DFT results

La4YBi5 (I4/m) was studied in r2SCAN+rVV10, where its average Bader volume of La equals 24.9 Å3, its average Bader volume of Y equals 18.6 Å3 and its average Bader volume of Bi equals 47.0 Å3.
Within r2SCAN+rVV10, Ra3PoSe2 (P-3m1) is found to have an average Bader volume of Ra of 34.2 Å3, an average Bader volume of Po of 59.4 Å3 and an average Bader volume of Se of 46.6 Å3.